DFT results

Calculations on the reaction In-O-H* + GaMe3 → In-O-GaMe2* + CH4 (next cycle's ligand exchange; following O-H* + InMe3 → O-InMe2* + CH4 and then O-InMe2* + H2O → O-InMe(OH)* + CH4 and then O-InMe(OH)* + H2O → O-In(OH)2* + CH4; the grafted In is bonded to one O and one OH of the surface) on α-cristobalite SiO2(101) with 4.9 single silanols per nm² (1.63 nm² cell) with r2SCAN+rVV10 (remark: the starting surface has a lower form) yield a Ga–O interatomic distance for the new bond in the product structure of 1.84 Å.